Simulation summary

Compound & Symmetry & Theory & Remark & Result \\
\hline
Cr1 P1 S1 & P2$_1$3 & DFT-PBE & - & maximum atomic magnetic moment μ$_{max}$ 2.67 μB; μ_0M_s 0.72 T; E(lowest non-FM order) − E(FM) 79 meV per magnetic atom \\
H6 Nb1 Rb2 V1 & P$\bar{3}$m1 & r²SCAN+rVV10 & - & maximum atomic magnetic moment μ$_{max}$ 1.57 μB; μ_0M_s 0.00 T \\
Cs1 Cu1 Se3 Y1 & Cmcm & r²SCAN+rVV10 & the magnetic order is undecided & maximum atomic magnetic moment μ$_{max}$ 0.19 μB; μ_0M_s 0.00 T; absolute DOS spin polarization at E$_F$ 0.0 %; E(lowest non-FM order) − E(FM) -2 meV per magnetic atom \\
VNiSb2 & P-3m1 & r²SCAN+rVV10 & - & maximum atomic magnetic moment μ$_{max}$ 2.19 μB; μ_0M_s 0.00 T; absolute DOS spin polarization at E$_F$ 0.0 %; E(lowest non-FM order) − E(FM) -65.9 meV per magnetic atom \\
F6 Mn1 Pd1 & I4/m & r²SCAN+U & - & maximum atomic magnetic moment μ$_{max}$ 2.75 μB; μ_0M_s 0.51 T; E(lowest non-FM order) − E(FM) 22 meV per magnetic atom \\